Computed values

Calculations on Ag substituting for Hg in Ca2HgSn (space group Fm-3m) (1 in 8) with rVV10 (remark: doubtful: it includes the strain energy of another functional's geometry) yield a substitution energy of 0.34 eV.
With HSE06 hybrid DFT, we obtain for Cr replacing Mo (Cr_Mo) in monoclinic ZnMoO₄ (space group #14) (sublattice concentration 1/4) a substitution energy of 2.43 eV.
With r2SCAN meta-GGA, we obtain for Y substituting for La in CsLaSTe (space group R3m) (1 in 13) a substitution energy of 0.36 eV.
Calculations on O replacing Se (O_Se) in stannite Cu₂ZnSnSe₄ (sublattice concentration 1/16) with HSE06 hybrid DFT (remark: doubtful: it includes the strain energy of another functional's geometry) yield a substitution energy of -0.07 eV.
Calculations on Br replacing S (Br_S) (site 4 of 4) in orthorhombic Ta₂NbWS₈ (space group #25) (sublattice concentration 1/32) with PET-OMat-S (machine-learned potential) (remark: doubtful: it includes the strain energy of another functional's geometry) yield a substitution energy of -0.04 eV.
Calculations on Cl substituting for O (next to 2 Ru) in Ba3ZrRu2O9 (space group P63/mmc) (1 in 18) with HSE06 hybrid DFT (remark: doubtful: the cells may differ in a second way, such as a distortion that only some of them made, so their differences needn't come from the stated change) yield a substitution energy of 1.03 eV.
With vdW-DF-cx, we obtain for Cd replacing Au (Cd_Au) in tetragonal Sc₃NiAu₂ (space group #123) (sublattice concentration 1/8) (remark: doubtful: it includes the strain energy of another functional's geometry) a substitution energy of 1.14 eV.
Calculations on Zn replacing Sn (Zn_Sn) (9-fold site) in monoclinic Sr₃Ga₂Sn₃ (space group #11) (sublattice concentration 1/12) with r2SCAN+rVV10 yield a substitution energy of 0.88 eV.
With MACE-MPA-0 (machine-learned potential), we obtain for Sb replacing P (Sb_P) in tetragonal Ba₄P₂S (space group #141) (sublattice concentration 1/8) a substitution energy of 0.31 eV.
Calculations on Mn replacing W (Mn_W) in hexagonal WC (space group #187) (sublattice concentration 1/18) with PET-OMat-S (machine-learned potential) yield a substitution energy of 1.12 eV.
With DFT (PBEsol), we obtain for Sn substituting for Al (12-fold site) in Co5Al6 (space group C2/m) (1 in 18) a substitution energy of 0.95 eV.
Calculations on C replacing N (C_N) in rhombohedral HfZr₂N (space group #166) (sublattice concentration 1/7) with SevenNet-0 (machine-learned potential) yield a substitution energy of 1.56 eV.